Computed values

When Cu2As2Se5 (C2/m) is calculated with r2SCAN+rVV10, the Cu 3d PDOS per atom integrated over occupied states is 9.6, the barycentre of the filled part of the Cu 3d band referenced to the Fermi energy is -2.72 eV, the As 4s PDOS per atom integrated over occupied states is 1.8, the barycentre of the filled part of the As 4s band referenced to the Fermi energy is -11.05 eV, the As 4p PDOS per atom integrated over occupied states is 2.9 and the Se 4p PDOS per atom integrated over occupied states is 4.4.

When Sr6Co(CN2)2N3 (P21212) is calculated with r2SCAN, the mean Bader effective charge QB of Sr is 1.47 e, the mean Bader effective charge QB of Co is 0.07 e, the mean Bader effective charge QB of C is 1.57 e and the mean Bader effective charge QB of N is -1.72 e.

We ran r2SCAN on W4Ir5Ga (P4/mmm) and found that its atomic volume is 14.7 A^3/atom.

We ran r2SCAN on Tl2PbNp3O12 (R-3m) and found that its formation energy per atom is -2.28 eV/atom.

We ran r2SCAN+rVV10 on RbInS2 (I4/mcm) and found that its electron effective mass is 0.32 m0.

We ran r2SCAN on Cr3Mn3B8 (Pmm2) and found that its ρλ figure of merit along the worst transport axis is 23.1 ×10⁻¹⁶ Ω m² and its spin polarization of the current is -16 %.

We ran r2SCAN on Ni5Cu3 (R-3m) and found that its formation energy per atom is 0.05 eV/atom.

We ran r2SCAN+rVV10 on EuAg2GeSe4 (I222) and found that its atomic volume is 24.6 A^3/atom.